Within r2SCAN, an additional S atom in a-TiN (mean of the values at each cell's most stable position) (remark: a most stable site has a host atom moved to another place, and a lower one may have been missed; a learned potential made the glass) is found to have a sulfur–host closest-approach distance of 2.41 Å and a coordination number of S of 6.